{"compound": "low-density a-InGaZnO₄ model with ρ = 5.24 g·cm⁻³", "system": "O atom (bonded to 2 In and 2 Zn; 3.38 Å from the defect) at interstitial H (charge -1; as H on metal; nearest metals Zn at 1.7 Å, Zn at 1.8 Å, Ga at 3.3 Å, In at 3.5 Å and In at 3.6 Å)", "method": "r2SCAN", "remark": "such values missed their lab check; a learned potential made the glass; usually not the lowest form at this charge; includes a lasting rearrangement of the glass", "¹⁷O quadrupolar coupling constant C_Q [MHz]": 4.27, "quadrupolar asymmetry parameter η_Q": 0.30}